First-principles data

HSE06 + transition-state theory with a kT/h prefactor predicts that a regular Si-O bond near the interface of SiO2 on Si(001) (0.7 Å into the amorphous SiO2 from interface 1, total charge 0, reaction: among the atoms of Si-O + H2O, a step that breaks O-H and forms Si-O and O-H) (remark: one path at one site in one model; a more direct path may be much lower; the reactants have a lower arrangement; not checked against measurements) has a log10 of the zero-point-corrected forward rate per second (at 125 °C) of 0.9 and a log10 of the zero-point-corrected forward rate per second (at 400 °C) of 6.0. LAK on r2SCAN geometries predicts that an O atom (bonded to 2 In, 1 Ga and 1 Zn; to 1 In, 1 Ga and 1 Zn without the defect; 2.73 Å from the defect) at an O vacancy (charge +2; the missing O was bonded to 2 In and 1 Ga; nearest metals In at 2.2 Å, Ga at 2.3 Å, Zn at 2.8 Å and In at 3.3 Å) in low-density a-InGaZnO₄ (ρ = 4.75 g/cm³) (remark: such values missed their lab check; a learned potential made the glass; includes a lasting rearrangement of the glass) has a quadrupole coupling C_Q of ¹⁷O of 3.07 MHz. transition-state theory on RPBE//r2SCAN+rVV10 gives the ligand transfer F* + SiCl2(CH3)2 → Cl* + SiFCl(CH3)2, which hands Cl to a top Zr atom (originally bonded to 6 F) on β-ZrF4(100) (1.54 nm² cell) (remark: r2SCAN+rVV10 missed its lab check on barriers) a log10 of the rate of crossing the barrier in s⁻¹ (from the gas at 1 Torr, per free site, 150 °C) of -16.6, a log10 of the rate of crossing the barrier in s⁻¹ (from the gas at 1 Torr, per free site, 250 °C) of -13.4 and a log10 of the rate of crossing the barrier in s⁻¹ (from the gas at 1 Torr, per free site, 350 °C) of -11.3. r2SCAN + Boltzmann transport gives α-ThSi2-type LaSi₂ (remark: this method missed its lab check) a phonon-limited resistivity at 673 K (along a) of 52.6 μΩ cm, a phonon-limited resistivity at 673 K (along c) of 55.8 μΩ cm and a phonon-limited resistivity at 673 K (averaged over directions) of 53.6 μΩ cm. r2SCAN ΔSCF predicts that the As-As pair (As_Si–As_Si) in diamond cubic Si (charge 0, atom: As with 3 Si at 2.40 Å, part of the defect) (remark: such values missed their lab check; one k-point can split like atoms by about 0.3 eV) has a core-level As 3d binding-energy shift (relative to As on Si's site at charge +1) of -1.26 eV, an initial-state part of the As 3d shift (relative to As on Si's site at charge +1) of -1.30 eV and a final-state (screening) part of the As 3d shift (relative to As on Si's site at charge +1) of 0.04 eV. RPBE//rev-vdW-DF2 predicts that Ta(CH₃O)* + H* → Ta* + CH₃OH* on an Si-terminated TaSi₂(101̄2) slab (remark: the saddle is only one stage's, and another may be higher; DFT didn't follow the whole path) has an activation barrier from the separately adsorbed reactants of 2.30 eV. ωB97M-V/SMD//B3LYP-D4 predicts that the aqueous cleavage of the Hf-O bond of HfF3-OSi(OH)3 (a cluster model of a silicate of Hf) by acid hydrolysis with H3O⁺ (3 further explicit waters, etchant at 1 mol/L, hydrolysis) (remark: this method missed its lab check; the change with temperature is unreliable; the metal has fewer neighbors than in many solids, so may react far more easily than its film; the metal may hold too few waters; ωB97M-V's barriers on metals are below measured ones; forms with a further bridge, which can be much lower, were left out) has a Gibbs energy barrier at 80 °C (largest rise from the reactants or any minimum reached first) of 29.2 kJ/mol, a log10 of the Eyring rate per bond in s⁻¹ (80 °C, 1 mol/L of etchant) of 8.5, a Gibbs energy barrier at 160 °C (largest rise from the reactants or any minimum reached first) of 30.7 kJ/mol and a log10 of the Eyring rate per bond in s⁻¹ (160 °C, 1 mol/L of etchant) of 9.2. HISS predicts that interstitial H in amorphous In-Ga-Zn oxide (In:Ga:Zn = 1:4:1) (174-atom sample no. 6) (remark: a learned potential made the glass; not checked against measurements) has a transition level below conduction band (+1/-1, between each charge's most stable site, counting only the hydride at -1) of 0.01 eV and a transition level below conduction band (+1/-1, between each charge's most stable site) of 0.25 eV. r2SCAN+rVV10 gives a free-standing (101) film of 6 cation layers cut from tetragonal (P42/nmc) HfO2 (indexed on a 3.6 × 3.6 × 5.2 Å cell, bare, doped with 2 Y for Hf and 1 O vacancy per 45 Å² cell, dopants in the second cation layer) (remark: not checked against measurements; the doped film is only metastable) a solution energy (taking up bixbyite Y2O3 and giving off monoclinic HfO2) of -0.666 eV per Y and a change on doping in the vacuum-level step (face near the dopants minus far face) of -1.14 eV. ωB97X-D3(BJ) gives gaseous RhCp(chd) (name: (1,3-cyclohexadiene)(cyclopentadienyl)rhodium) a Hirshfeld charge on the Rh atom of 0.33 e, a Hirshfeld charge on the cyclopentadienyl ligand of -0.15 e and a Hirshfeld charge on the 1,3-cyclohexadiene ligand of -0.18 e. B2GP-PLYP-D3(BJ)//ωB97X-D3(BJ) predicts that the reaction RuI(CO)(g) + e⁻ → Ru(CO)(g) + I⁻(g) (remark: not checked against measurements; a ground state's spin is unsure) has a thermochemical threshold energy at 0 K of -0.52 eV. optB88-vdW//rev-vdW-DF2 predicts that the reaction MoI2* → MoI* + I* on Si-terminated Mo3Si(110) (remark: this method puts whole depositions too far uphill) has a reaction energy (each species adsorbed separately) of 0.45 eV. ωB97M-V//ωB97X-D3(BJ) predicts that gaseous BCl(OMe) (name: chloro(methoxo)boron) has a change in the cation's energy on relaxing from the neutral's geometry of -1.80 eV and a change in the anion's energy on relaxing from the neutral's geometry of -0.49 eV. ωB97M-V//ωB97X-D3(BJ) gives the gas-phase dissociative ionization e⁻ + AsOF3 → AsF3⁺ + O + 2 e⁻ (remark: not checked against measurements) a thermochemical threshold energy at 0 K of 14.93 eV. ωB97M-V//ωB97X-D3(BJ) gives the gas-phase dissociation Te(OH)(OEt) → Te(OEt) + OH (remark: not checked against measurements) a bond dissociation energy at 0 K of 2.83 eV. TASK predicts that FeB-type HfSi (remark: not checked against measurements) has a product ρλ of resistivity and mean free path (constant mean free path, along a) of 33.1 ×10⁻¹⁶ Ω m², a product ρλ of resistivity and mean free path (constant mean free path, along b) of 29.6 ×10⁻¹⁶ Ω m², a product ρλ of resistivity and mean free path (constant mean free path, along c) of 35.4 ×10⁻¹⁶ Ω m² and a product ρλ of resistivity and mean free path (constant mean free path, averaged over directions) of 32.5 ×10⁻¹⁶ Ω m². HSE06-D3(BJ)//r2SCAN+rVV10 with a ωB97M-V cluster correction predicts that the etch step (*O)3Si(CH3) + HCl(g) → (*O)2SiCl(CH3) + *OH (HCl breaking the Si-O back bond) on a-SiO₂ with 4.1 Si-CH₃ groups/nm² (at the Si that starts bonded to O at 1.62, O at 1.64, O at 1.67 and C at 1.85 Å, whose 1.62 Å bond breaks, 1.45 nm² cell) (remark: not checked against measurements; may include the release of crowding strain; one patch of a glass that a learned potential made; one site of one small amorphous model) has a reaction energy (from the separated reactants to the product) of 0.64 eV. ωB97M-V/SMD//B3LYP-D4 gives the first transition state in the aqueous cleavage of the Si-Si bond of SiH2(OH)-Si(SiH3)3 (a cluster model of silicon) by HF2⁻ (3 further explicit waters, etchant at 1 mol/L, associative path; at this point: Si-F forms and 2 H transfers) a Si-Si Wiberg bond order (bond to the leaving group) of 0.91, an intrinsic atomic orbital charge on the central Si of 0.93 e, an intrinsic atomic orbital charge on the leaving Si of -0.22 e and a Si-F Wiberg bond order (forming bond) of 0.20. TASK gives an O vacancy near the interface of HfO2 on GaN(0001) (2.5 Å into the amorphous HfO2 from interface 1, the Ga face, (0001), of GaN against HfO2, at a site bonded to 3 Hf) (remark: one site in one model; a metastable level in HSE06; the defect moves or rebonds away from this site; the same calculation in HSE06 missed its lab check) a transition level above valence band of GaN (+1/0) of 2.56 eV. DLPNO-CCSD(T)/CBS//B3LYP-D4 plus ωB97M-V/SMD solvation with no outer waters predicts that aqueous complex formation ([Hf(OH)₂(H₂O)₆]^2+ + NH₂OH = [Hf(NH₂O)(OH)(H₂O)₅]^2+ + 2 H₂O) (ligand, in any protonation state: hydroxylamine) (remark: not checked against measurements, and ωB97M-V/SMD's mean absolute error on binding constants is 8.1 log units) has a log10 of the equilibrium constant at 25 °C of 8.0. rev-vdW-DF2 predicts that the reaction Al(iPr-amd)I* → Al(iPr-amd)* + I* on Al/Ni-terminated NiAl(110) (iPr-amd: N,N'-diisopropylacetamidinate) (remark: this method missed its lab check; a bond is so stretched that an adsorbate may be little more than its pieces) has an activation barrier from the adsorbed reactant of 0.18 eV. PBE0-D3(BJ) gives the gas-phase reaction ZnH(CF3) → Zn(CF3) + H a Zn-H distance to the leaving ligand in the reactant of 1.513 Å, a total Wiberg-Mayer bond order to the leaving ligand of 0.58, a relaxed force constant of the bond that breaks of 233 N/m, a Bader charge on the leaving ligand in the reactant of -0.32 e and an electronic dissociation energy to unrelaxed fragments of 330 kJ/mol. harmonic transition-state theory on rev-vdW-DF2 gives the reaction Ti(N(CH3)2)2Cl* + Al(CH3)2Cl2* → Ti(N(CH3)2)2(CH3)Cl* + Al(CH3)Cl2* on Al-terminated Al3Ti(110) (remark: this method missed its lab check on barriers; only an estimate, as no saddle converged) a log10 of the forward rate constant in s⁻¹ (200 °C, per site at unit coverages) of -3.4, a log10 of the forward rate constant in s⁻¹ (300 °C, per site at unit coverages) of -0.9, a log10 of the forward rate constant in s⁻¹ (400 °C, per site at unit coverages) of 0.9 and a log10 of the backward rate constant in s⁻¹ (300 °C, per site at unit coverages) of -0.4. harmonic transition-state theory on r2SCAN+rVV10//rev-vdW-DF2 gives the elementary step cyclo[C(CC)CCC(CH)CHCH]* + O* -> cyclo[C(C)CCC(CC)CHCH]* + OH* on the Ru(101̄5) surface (remark: the same calculation in rev-vdW-DF2 missed its lab check on barriers) a log10 of the forward rate constant in s⁻¹ (200 °C, per site at unit coverages) of -5.3, a log10 of the forward rate constant in s⁻¹ (300 °C, per site at unit coverages) of -2.0, a log10 of the forward rate constant in s⁻¹ (400 °C, per site at unit coverages) of 0.3 and a log10 of the backward rate constant in s⁻¹ (300 °C, per site at unit coverages) of 2.1.